amorphous mixed oxide of indium, gallium and zinc in the atomic proportions 3:1:1, O atom (bonded to 3 In and 1 Ga; 3.96 Å from the defect) at an O vacancy holding two H (charge +2; as one H on metal and a hydroxyl; the missing O was bonded to 2 In and 1 Ga; nearest metals Ga at 1.7 Å, In at 2.3 Å, In at 2.9 Å, In at 3.3 Å and Zn at 3.4 Å)
functional: HSE06 on r²SCAN geometries
remark: such values missed their lab check; a learned potential made the glass; includes a lasting rearrangement of the glass
¹⁷O quadrupole coupling constant (C_Q): -2.52 MHz

Si (Fd-3m) with V on 3.12% of the Si sites (1.5×10²¹ cm⁻³), periodic array of neutral dopants, at the undoped r2SCAN lattice, no spin-orbit coupling
functional: LAK on r²SCAN geometries
remark: not checked against measurements; its carriers are neither clearly free nor bound
ΔEC on doping (host-core aligned): 0.089 eV
CBM spectral weight: 60 %
fraction of the conduction band edge state on vanadium: 22 %
CBM spin splitting (minority − majority): -0.033 eV